Simulation summary

* Si–O bond scission by HF2⁻(aq) in the As-doped oxide cluster model Si(OH)3-OAs(OH)2, 3 added explicit waters, c(etchant) = 1 mol/L, along the associative path: LC-ωPBE-D3(BJ)/SMD//B3LYP-D4 (remark: this method missed its lab check; the change with temperature is unreliable) log10 of the Eyring rate per bond in s⁻¹ (80 °C, 1 mol/L of etchant) 3.1
* the aqueous cleavage of the B-O bond of [B(OH)F2-OSiH3]⁻ (a cluster model of borosilicate glass) by H3PO4, 3 further explicit waters, etchant at 1 mol/L, dissociative path: LC-ωPBE-D3(BJ)/SMD//B3LYP-D4 (remark: this method missed its lab check; the change with temperature is unreliable; rough, as its top isn't a saddle) log10 of the Eyring rate per bond in s⁻¹ (80 °C, 1 mol/L of etchant) 1.5, log10 of the Eyring rate per bond in s⁻¹ (160 °C, 1 mol/L of etchant) 1.8
* aqueous-phase H2O2 oxidation of the Si(SiH3)2F-SiH3 cluster model of Si at its Si-Si bond, 3 extra explicit H2O, [etchant] = 1 M, multistep oxidation pathway: PBE0-D3(BJ)/SMD//B3LYP-D4 (remark: this method missed its lab check; the change with temperature is unreliable) log10 of the Eyring rate per bond in s⁻¹ (80 °C, 1 mol/L of etchant) 1.7
* cleavage of the Si–O bond in Si(CH3)3-OSiH3, a molecular model of low-k organosilicate glass, by the OH⁻ ion in water, 3 added explicit waters, c(etchant) = 1 mol/L, along the associative path: ωB97M-V/C-PCM//B3LYP-D4 (remark: this method missed its lab check; the change with temperature is unreliable) log10 of the Eyring rate per bond in s⁻¹ (80 °C, 1 mol/L of etchant) 1.0
* the aqueous cleavage of the Si-N bond of Si(OSiH3)2(OH)-NHSiH3 (a cluster model of silicon oxynitride) by HF2⁻, 3 further explicit waters, etchant at 1 mol/L, associative path: PBE0-D3(BJ)/SMD//B3LYP-D4 (remark: this method missed its lab check; the change with temperature is unreliable; a lower path may exist; ωB97M-V's Si-N barriers are far below those from measured etch rates) log10 of the Eyring rate per bond in s⁻¹ (80 °C, 1 mol/L of etchant) 1.8
* In-O bond breaking by OH⁻(aq) in In2O3 modeled as an InF2(H2O)-OIn(OH)2(H2O) cluster, 3 more waters included explicitly, 1 mol dm⁻³ etchant, proceeds by hydrolysis: PBE0-D3(BJ)/SMD//B3LYP-D4 (remark: this method missed its lab check; the change with temperature is unreliable; the metal has fewer neighbors than in many solids, so may react far more easily than its film; the metal may hold too few waters; ωB97M-V's barriers on metals are below measured ones; forms with a further bridge, which can be much lower, were left out) log10 of the Eyring rate per bond in s⁻¹ (80 °C, 1 mol/L of etchant) 7.4
* the aqueous cleavage of the Si-O bond of Si(OH)3-OSiH3 (a cluster model of SiO2) by water (helped by NH4⁺), 3 further explicit waters, etchant at 1 mol/L, associative path: LC-ωPBE-D3(BJ)/SMD//B3LYP-D4 (remark: this method missed its lab check; the change with temperature is unreliable) log10 of the Eyring rate per bond in s⁻¹ (80 °C, 1 mol/L of etchant) -1.5
* oxidation of the Si–Si bond in the silicon cluster model Si(SiH3)2(OH)-SiH3 by HO2⁻ in aqueous solution, 6 extra explicit H2O, [etchant] = 1 M, multistep oxidation pathway: ωB97M-V/C-PCM//B3LYP-D4 (remark: this method missed its lab check; the change with temperature is unreliable) log10 of the Eyring rate per bond in s⁻¹ (80 °C, 1 mol/L of etchant) 7.8
* reaction of Si(OH)3-N(SiH3)2 (Si3N4 cluster model) with two HF in water to break the Si–N bond, 1 M pre-complexed etchant, +3 explicit H2O, associative route: r²SCAN-D4/SMD//B3LYP-D4 (remark: this method missed its lab check; the change with temperature is unreliable; ωB97M-V's Si-N barriers are far below those from measured etch rates) log10 of the Eyring rate per bond in s⁻¹ (80 °C, 1 mol/L of preassociated etchant) 2.1
* aqueous oxidation of the Si-Si bond of SiH3-SiH3 (a cluster model of silicon) by H2O2, 3 extra explicit H2O, [etchant] = 1 M, multistep oxidation pathway: r²SCAN-D4/SMD//B3LYP-D4 (remark: this method missed its lab check; the change with temperature is unreliable) log10 of the Eyring rate per bond in s⁻¹ (80 °C, 1 mol/L of etchant) -1.9
* the aqueous oxidation of the Si-Ge bond of Si(OSiH3)2(GeH3)-GeH3 (a cluster model of SiGe under its native oxide) by peracetic acid, 3 further explicit waters, etchant at 1 mol/L, multistep oxidation: PBE0-D3(BJ)/SMD//B3LYP-D4 (remark: this method missed its lab check; the change with temperature is unreliable; ωB97M-V's barriers for Ge and SiGe are far above those from measured etch rates) log10 of the Eyring rate per bond in s⁻¹ (80 °C, 1 mol/L of etchant) 0.3
* NH3-mediated Si–N bond cleavage in the SiF3-NHSiH3 cluster model of SiN_x in water, 3 added explicit waters, c(etchant) = 1 mol/L, along the associative path: DLPNO-CCSD(T)/CBS//B3LYP-D4 plus ωB97M-V/SMD solvation (remark: this method missed its lab check; the change with temperature is unreliable; ωB97M-V's Si-N barriers are far below those from measured etch rates) log10 of the Eyring rate per bond in s⁻¹ (80 °C, 1 mol/L of etchant) 3.8